Q: What does r2SCAN+rVV10 give for monoclinic Rb2Pb2PaS6 [C2/m, No. 12]?
A: The Fermi-level density of states is 0.48 per eV per atom.

Task: estimate the r2SCAN meta-GGA result for Sc2Ge5 [Pmmn].
Answer: Fermi-level density of states 0.36 per eV per atom

Q: What does r2SCAN meta-GGA give for Y4SiSe3 [Cmmm]?
A: The Fermi-level density of states is 0.34 per eV per atom.

Q: What does r2SCAN meta-GGA give for cubic Ni3Ir [Pm-3m, No. 221]?
A: The Fermi-level density of states is 1.36 per eV per atom.

Q: What does r2SCAN meta-GGA give for Na4Ce3SnS8 [R-3m]?
A: The Fermi-level density of states is 0.98 per eV per atom.

Q: What does r2SCAN+rVV10 give for monoclinic CuAgGa2Po2Se2 [C2, No. 5]?
A: The Fermi-level density of states is 0.002 per eV per atom.

Q: What does r2SCAN meta-GGA give for LaYAu2Si2 [P-3m1]?
A: The Fermi-level density of states is 0.36 per eV per atom.

Q: What does r2SCAN meta-GGA give for monoclinic Sr2In2Sn [C2/m, No. 12]?
A: The Fermi-level density of states is 0.28 per eV per atom.

Q: What does r2SCAN meta-GGA give for orthorhombic NbMnAl [Imma, No. 74]?
A: The Fermi-level density of states is 0.34 per eV per atom.

Q: What does r2SCAN meta-GGA give for tetragonal Zr2Pt9Al [P4/mmm, No. 123]?
A: The Fermi-level density of states is 0.32 per eV per atom.

Task: estimate the r2SCAN meta-GGA result for tetragonal La2Pd3PtGa4 [P-4m2, No. 115].
Answer: Fermi-level density of states 0.65 per eV per atom

Q: What does r2SCAN meta-GGA give for cubic NbW2Mo [Fm-3m, No. 225]?
A: The Fermi-level density of states is 0.43 per eV per atom.